Computed values

When Pd substituting for Mo in amorphous MoN (mean over sites) is calculated with PBEsol on r²SCAN geometries (remark: not checked against measurements; a learned potential made the glass; only 1 site gave a value; sites were chosen for an easy hop of the host's atom), the binding energy with an adjacent molybdenum vacancy, positive when binding is favorable is 0.33 eV and the vacancy-hop activation energy relative to Mo self-diffusion (migration barrier difference minus binding energy) is -1.19 eV.
When an O atom (bonded to 2 In and 2 Zn; 3.82 Å from the defect) at two interstitial H from a split H2 (charge 0; as one H on metal and a hydroxyl; the metals nearest to either H are In at 1.8 Å, Zn at 2.3 Å, In at 2.6 Å, In at 2.8 Å and In at 3.2 Å) in amorphous In-Zn-O with In:Zn = 5:1 is calculated with DFT (r2SCAN) (remark: not checked against measurements; a learned potential made the glass; with the core hole its sign may differ), the O 1s XPS binding energy shift (initial-state approximation) referenced to the mean of all O sites in the defect-free film is 0.04 eV and the O 1s binding energy shift in the initial-state approximation, relative to the same atom without the defect is -0.07 eV.